First-principles data

At the r2SCAN+SOC level, HfZr$_5$N$_6$ (C2/m) shows a density of states within about 0.4 eV of the Fermi level of 0.293 states/eV per atom. At the PBEsol level, As2CrO6 (P-31m) (remark: doubtful) shows a spin polarisation near the Fermi level of 46.56 % and a largest spin moment on one atom of 3.386 μB. At the PBEsol level, a (11$\bar{2}$0)-oriented surface of AgAl$_6$ (R$\bar{3}$) (7.5 Å thick film) shows a surface energy of 1.1 J/m2. According to PBE+D3(BJ), a neutral Bi monovacancy (site 3 of 3) in Bi$_3$SbSTe$_5$ (P1) (30-atom cell, chemical potentials of the pure elements) has a formation energy of 2.3 eV. At the PBEsol level, the (11-20) surface of YAlO3 (R-3c) (7.9 Å film) shows a mean distance to the nearest neighbour of 1.926 Å, a distance between the film's outermost nuclei of 7.127 Å and a shortest distance between two atoms of 1.819 Å. At the SevenNet-l3i5 (machine-learned potential) level, a (0 1 0)-oriented surface of Mg$_2$SnS$_3$ (Immm) (13.7 Å thick film) shows a surface energy of 0.1 J/m2. According to PBEsol, a (11$\bar{2}$0)-oriented surface of MgGeN$_2$ (P3m1) (8.0 Å thick film) has an electron affinity of 4.1 eV. At the optB88-vdW level, a (1 0 0)-oriented surface of NiSi (Pmmn) (8.8 Å thick film) shows a density of states within about 0.2 eV of the Fermi level of 0.386 states/eV per atom.